DFT results

1. SiSn (Pm-3m): DFT (PBE) enthalpy of formation 0.48 eV per atom
2. NaBiS2 (R-3m): r2SCAN meta-GGA (remark: doubtful: it includes the strain energy of another functional's geometry) enthalpy of formation -0.89 eV per atom
3. SnZnTe2 (P4/mmm): DFT-LDA enthalpy of formation 0.15 eV per atom
4. rutile MgF2: DFT-LDA enthalpy of formation -3.77 eV per atom; vs lab value: formation enthalpy = -263.8 kcal/mol (298 K)
5. ZrTiNiSi3 (Amm2): DFT (PBE) (remark: doubtful: it includes the strain energy of another functional's geometry) enthalpy of formation -0.52 eV per atom
6. ordered Ge0.5Si0.5O2 (P21): MACE-MPA-0+D3(BJ) (machine-learned potential) enthalpy of formation -2.37 eV per atom
7. Co2Pt5NiSi8 (Cm): DFT-LDA (remark: doubtful: it includes the strain energy of another functional's geometry) enthalpy of formation -0.72 eV per atom
8. Na2Pb6BiSbO12 (R-3): SevenNet-l3i5 (machine-learned potential) enthalpy of formation -1.19 eV per atom
9. HgGeSbBi (R3m): PET-OMAD-S (machine-learned potential) enthalpy of formation 0.23 eV per atom
10. Zn2MoWO8 (I-4): DFT (PBE) enthalpy of formation -1.77 eV per atom
11. Na2GeO2 (C2/c): MACE-MPA-0 (machine-learned potential) enthalpy of formation -1.39 eV per atom
12. CoAu2AgSn4 (P2/m): SevenNet-l3i5 (machine-learned potential) enthalpy of formation -0.10 eV per atom
13. NaSmS2 (P4/mmm): DFT (PBE) enthalpy of formation -1.57 eV per atom
14. TlLiNiF4 (I4mm): DFT (PBEsol) enthalpy of formation -1.92 eV per atom
15. Ga3As2Sb (Cm): PBEsol+D3(BJ) (remark: doubtful: it includes the strain energy of another functional's geometry) enthalpy of formation -0.18 eV per atom
16. ordered Ga0.2Al0.8As (Imm2): DFT (PBEsol) enthalpy of formation -0.41 eV per atom
17. SrGaAlTe4 (I222): DFT-LDA (remark: doubtful: it includes the strain energy of another functional's geometry) enthalpy of formation -0.74 eV per atom
18. RuCo2Pt3Ni2 (P4mm): DFT (PBEsol) enthalpy of formation -0.02 eV per atom
19. MoVS3Se (P3m1): r2SCAN meta-GGA (remark: doubtful: it includes the strain energy of another functional's geometry) enthalpy of formation -0.94 eV per atom
20. ZrS2 (P21/c): PET-MAD-S 1.6+D3(BJ) (machine-learned potential) enthalpy of formation -1.85 eV per atom; vs lab value: ZrS2 (P-3m1): formation enthalpy = -135.3 kcal/mol, or -1.956 eV/atom (298 K)
21. Au2GePSb (Amm2): SevenNet-0 (machine-learned potential) (remark: doubtful: it relaxed to a cell whose proportions differ from the given one's by over 8%) enthalpy of formation 0.05 eV per atom
22. AuCu9In2 (P3m1): DFT (PBE) enthalpy of formation 0.18 eV per atom
23. ordered Ge0.75Sn0.25Te (P4/mmm): DFT (PBE) enthalpy of formation -0.11 eV per atom
24. ordered Cd0.5Hg0.5Te0.875Se0.125 (P3m1): DFT (PBEsol) enthalpy of formation -0.26 eV per atom